Calculated properties

r²SCAN+rVV10 predicts that the reaction Al(HCOO)3* → Al vacancy + Al(HCOO)3(g) at a top Al atom (originally bonded to 3 F and 3 O) on fluorinated α-Al₂O₃(0001) with 10.2 F/nm² (in a rebuilt form of the surface, 1.37 nm² cell) (remark: not checked against measurements; the starting site has a lower form; the surface has many rebuilt forms, and lower ones may exist) has a ΔE_des of the etch product of 5.63 eV.
rev-vdW-DF2//r²SCAN+rVV10 gives the reaction Hf(THF)* + 4 Cl* → Hf vacancy + HfCl4(THF)(g) at a top Hf atom (originally bonded to 4 O and 3 Cl) on m-HfO₂(1̄11) chlorinated to 9.2 Cl per nm² (1.31 nm² cell) (remark: not checked against measurements; includes the strain of a crowded layer; may include a rearrangement of the surface) a ΔE_des of the etch product of 1.60 eV.
r²SCAN+rVV10 gives the reaction Zr(OCH3)4* → Zr vacancy + Zr(OCH3)4(g) at a top Zr atom (originally bonded to 6 F) on β-ZrF4(100) (1.54 nm² cell) (remark: not checked against measurements; a state may be metastable) a ΔE_des of the etch product of 4.14 eV.
rev-vdW-DF2//r²SCAN+rVV10 gives the reaction Ga(dmae)2* + F* → Ga vacancy + GaF(dmae)2(g) (dmae = 2-dimethylaminoethoxide) at a top Ga atom (originally bonded to 3 F and 2 O) on fluorinated β-Ga2O3(010), with 11.6 F per nm² (1.37 nm² cell) (remark: not checked against measurements; a state may be metastable; the surface is metastable, as it has a lower form) a ΔE_des of the etch product of 4.79 eV.
ωB97M-V//r²SCAN+rVV10 gives the reaction Al(py)* + 3 F* → AlF3(py)(g) (py = pyridine) at the added Al atom (originally bonded to 5 F) on (011̄2) face of α-AlF₃ after addition of one AlF₃ formula unit (1.92 nm² cell) (remark: not checked against measurements; a state may be metastable) a ΔE_des of the etch product of 2.79 eV.
rev-vdW-DF2//r²SCAN+rVV10 predicts that the reaction Zr(OCH3)* + 3 F* → Zr vacancy + ZrF3(OCH3)(g) at a top Zr atom (originally bonded to 6 F) on β-ZrF₄ (100) surface (1.54 nm² cell) (remark: not checked against measurements) has a ΔE_des of the etch product of 2.98 eV.
ωB97M-V//r²SCAN+rVV10 gives the reaction Ni(SMe2)2* + 2 Cl* → Ni vacancy + NiCl2(SMe2)2(g) at a top Ni atom (originally bonded to 5 Cl) on NiCl₂ surface with (101̄4) orientation (1.44 nm² cell) (remark: not checked against measurements; another spin state is close in energy) a ΔE_des of the etch product of 2.97 eV.
RPBE//r²SCAN+rVV10 predicts that the reaction Ga(hfac)* + 2 F* → Ga vacancy + GaF2(hfac)(g) at a top Ga atom (originally bonded to 5 F) on GaF₃(011̄2) surface at its five-coordinated site (2.01 nm² cell) (remark: not checked against measurements) has a ΔE_des of the etch product of 1.11 eV.
r²SCAN+rVV10 predicts that the reaction ZnI2* → Zn vacancy + ZnI2(g) at a top Zn atom (originally bonded to 4 F and 1 O) on fluorinated (101̄0) facet of wurtzite-phase ZnO carrying 11.9 F per square nanometre (1.34 nm² cell) (remark: not checked against measurements; a state may be metastable; the surface is metastable, as it has a lower form) has a ΔE_des of the etch product of 2.64 eV.
ωB97M-V//r²SCAN+rVV10 predicts that the reaction Hf(OCH3)3* + F* → Hf vacancy + HfF(OCH3)3(g) at a top Hf atom (originally bonded to already come out onto the surface, 6.3 Å from its site, and has 6 F) on F-terminated m-HfO₂(1̄11) (18.3 F nm⁻²) (in a rebuilt form of the surface, 1.31 nm² cell) (remark: not checked against measurements; includes a rearrangement of the surface; the surface has many rebuilt forms, and lower ones may exist; the surface is metastable, as it has a lower form) has a ΔE_des of the etch product of 3.83 eV.
RPBE//r²SCAN+rVV10 gives the reaction La(Me2amd)* + 2 F* → La vacancy + LaF2(Me2amd)(g) (Me2amd = N,N'-dimethylacetamidinate) at a top La atom (originally bonded to 9 F) on LaF₃ surface with (0001) orientation (1.33 nm² cell) (remark: not checked against measurements) a ΔE_des of the etch product of 1.84 eV.
rev-vdW-DF2//r²SCAN+rVV10 predicts that the reaction Hf(acac)* + 3 F* → Hf vacancy + HfF3(acac)(g) at a top Hf atom (originally bonded to 6 F) on HfF₄ surface with (100) orientation (1.52 nm² cell) (remark: not checked against measurements) has a ΔE_des of the etch product of 3.51 eV.
r²SCAN+rVV10 predicts that the reaction In(NMe2)2* + F* → In vacancy + InF(NMe2)2(g) at a top In atom (originally bonded to 3 O and 3 F) on In₂O₃(111) (bixbyite, Ia-3, fluorinated surface, 3.4 F/nm²) (1.78 nm² cell) (remark: not checked against measurements; a state may be metastable) has a ΔE_des of the etch product of 5.63 eV.